trigonal BaGa4O7 in No. 149; DFT (r2SCAN); formation enthalpy -2.3 eV/atom
orthorhombic SrPdIn2 in No. 63; DFT (r2SCAN); V/N 25 Å3/atom
rhombohedral ScRhO3 in No. 155; DFT (r2SCAN); density ρ 5.86 g/cm³; energy above the lowest-energy combination of other phases 44 meV per atom; crystal binding energy relative to isolated atoms 5.93 eV/atom
tetragonal BaAl2Te4 in No. 97; hybrid DFT (HSE06); N_v*K* for holes (HSE06) 1.1; HSE06 hole effective mass along the lightest direction 0.35 m0; HSE06 hole effective mass along the heaviest direction 1.12 m0; smallest HSE06 direct gap between the top two valence bands near the band edge 0.04 eV; assured hole Fermi surface complexity factor (HSE06) 1.1; assured valence-band density of states effective mass at the HSE06 level 0.68 m0